{"compound": "gallium(III) arsenide", "system": "Si atom occupying an As lattice site adjacent to a Si atom occupying an As lattice site, lowest formation energy configuration for each q", "method": "DD-r²SCAN", "remark": "the pair may not be bound", "V_rel (q = -2, E_F = VBM) [Å³]": -0.5, "Ω_rel for q = -2 with E_F at the conduction-band minimum [Å³]": -37.0, "lowest (most negative or least positive) strain derivative of the formation energy among defect orientations, (001) biaxial tension, charge state -2, Fermi level at the valence band maximum [meV/%]": 1, "maximum dE_f/dε over defect orientations for biaxial tensile strain in the (001) plane, q = -2, E_F at the VBM [meV/%]": 4, "lowest slope of formation energy vs. tensile strain among defect orientations, uniaxial stress along [110], charge -2, Fermi level at the valence band maximum [meV/%]": 0, "maximum strain derivative of the defect formation energy over orientations, uniaxial tension along [110], charge state -2, Fermi level at the VBM [meV/%]": 2}
{"compound": "4H-silicon carbide", "system": "Sc atom occupying a Si lattice site adjacent to a S atom occupying a C lattice site, lowest formation energy configuration for each q", "method": "r²SCAN", "remark": "not checked against measurements", "V_rel (q = +1, E_F = VBM) [Å³]": 18.3, "Ω_rel for q = +1 with E_F at the conduction-band minimum [Å³]": 18.6, "strain derivative of the defect formation energy, dE_f/dε, for biaxial tension in the (001) plane, q = +1, E_F at the VBM [meV/%]": -661, "dE_f/dε (uniaxial stress ∥ [100], tensile ε > 0, q = +1, E_F = E_VBM) [meV/%]": -264}
{"compound": "monoclinic zirconium dioxide", "space_group": "P2₁/c", "system": "Y atom occupying a Zr lattice site adjacent to a Ge atom occupying a Zr lattice site, lowest formation energy configuration for each q", "method": "HSE", "remark": "not checked against measurements", "V_rel (q = -1, E_F = VBM) [Å³]": 2.2, "Ω_rel for q = -1 with E_F at the conduction-band minimum [Å³]": 2.8, "strain derivative of the defect formation energy, dE_f/dε, for biaxial tension in the (001) plane, q = -1, E_F at the VBM [meV/%]": 35, "dE_f/dε (uniaxial stress ∥ [100], tensile ε > 0, q = -1, E_F = E_VBM) [meV/%]": -43}